{"formula": "4H-SiC", "sg": "P63mc", "case": "Ga on Si's site next to interstitial O, in its lowest form at each charge", "xc": "HSE06 hybrid DFT", "remark": "not checked against measurements", "relaxation volume in charge state +1 with the Fermi level at the valence band maximum [Å³]": 14.1, "relaxation volume of the defect with charge +1, electron chemical potential at the CBM [Å³]": 14.5, "dΔE_f/dε for (001) in-plane biaxial strain (positive in tension), q = +1, εF = 0 at the VBM [meV/%]": -322, "rate of change of the formation energy with uniaxial-stress tensile strain along [100], q = +1, Fermi energy at the valence band edge, lowest value over orientations [meV/%]": -142, "max. dE_f/dε over orientations (uniaxial stress ∥ [100], tensile ε > 0, q = +1, EF = E_VBM) [meV/%]": -98}